{"formula": "4H-SiC", "case": "nearest-neighbor O_i–v_Si pair, 4H polytype, charge +1, spin 1/2, on the hexagonal site of Si, about Cs symmetry, nucleus: Si with 4 C at 1.84 to 1.89 Å, 1.84 Å from the atom with the most spin, mean of 3 alike", "xc": "hybrid DFT (HSE06)", "remark": "a lower, rearranged state exists", "atomic spin population (Voronoi partitioning) [electrons]": 0.011, "s-orbital spin population in the atom's PAW sphere [electrons]": -0.004, "spin-up minus spin-down p occupation in the atom's PAW sphere [electrons]": -0.009, "d-orbital spin population in the atom's PAW sphere [electrons]": 0.012}
{"formula": "diamond cubic Si", "sg": "Fd-3m", "case": "point defect Cr_Si, charge 0, spin 1, about Td symmetry, nucleus: Si with 4 Si at 2.35 to 2.36 Å, 3.87 Å from the atom with the most spin, mean of 12 alike", "xc": "DD-PBE0 on HSE06 geometries", "remark": "may be spin-contaminated", "atomic spin population (Voronoi partitioning) [electrons]": -0.007}
{"formula": "HfO2", "sg": "Pca2_1", "case": "point defect F_O, charge 0, spin 1/2, on the O site with 3 Hf at a mean 2.10 Å, about C1 symmetry, nucleus: Hf with 6 O at 2.06 to 2.38 Å and 1 F at 2.19 Å, with the most spin", "xc": "PBEsol on HSE06 geometries", "remark": "this charge is never the stable one; the electron may be partly the host's own", "atomic spin population (Voronoi partitioning) [electrons]": 0.233}
{"formula": "beta-Si3N4", "case": "point defect As_N, charge -3, spin 1/2, on the N site with 3 Si at a mean 1.74 Å, about C1 symmetry, nucleus: Si with 4 N at 1.75 to 1.79 Å, 2.63 Å from the atom with the most spin", "xc": "hybrid DFT (HSE06)", "remark": "this charge is never the stable one", "atomic spin population (Voronoi partitioning) [electrons]": 0.031, "s-orbital spin population in the atom's PAW sphere [electrons]": 0.002, "spin-up minus spin-down p occupation in the atom's PAW sphere [electrons]": 0.006, "d-orbital spin population in the atom's PAW sphere [electrons]": 0.004}
{"formula": "ZB GaAs", "case": "point defect As_i, charge 0, spin 1/2, about Cs symmetry, nucleus: Ga with 4 As at 2.35 to 2.50 Å, 2.35 Å from the atom with the most spin", "xc": "hybrid DFT (HSE06)", "atomic spin population (Voronoi partitioning) [electrons]": 0.012, "s-orbital spin population in the atom's PAW sphere [electrons]": -0.003, "spin-up minus spin-down p occupation in the atom's PAW sphere [electrons]": -0.007, "d-orbital spin population in the atom's PAW sphere [electrons]": 0.011}
{"formula": "zinc-blende SiGe", "sg": "F-43m", "case": "vacancy of Si, an ordered alloy, charge +1, spin 1/2, about C3v symmetry, nucleus: Si with 4 Ge at 2.40 to 2.41 Å, 6.11 Å from the atom with the most spin, mean of 3 alike", "xc": "PBEsol on HSE06 geometries", "remark": "sensitive to the k-mesh", "atomic spin population (Voronoi partitioning) [electrons]": 0.017}
{"formula": "alpha-quartz SiO2", "case": "point defect Cu_Si, charge 0, spin 3/2, about C2 symmetry, nucleus: Si with 4 O at 1.61 to 1.63 Å, 3.11 Å from the atom with the most spin, mean of 2 alike, the lower in isotropic coupling's size of 2 such", "xc": "hybrid DFT (HSE06)", "atomic spin population (Voronoi partitioning) [electrons]": 0.007, "spin-up minus spin-down p occupation in the atom's PAW sphere [electrons]": 0.002, "d-orbital spin population in the atom's PAW sphere [electrons]": 0.005}